| Compound | Space group | System | Method | Theoretical band gap [eV] |
|---|---|---|---|---|
| ZrNbAs | I4/mmm | +0.8% (001) biaxial strain | TM | 0.00 |
| Al5As2Sb3 | R-3m | -3% biaxial strain in the (11-20) plane | hybrid DFT (HSE06) | 0.00 |
| ordered Mo0.25W0.75 | Immm | -1% (010) biaxial strain | r2SCAN+SOC | 0.00 |
| Sr2Sn4Te5S | C2/m | - | mBEEF | 0.65 |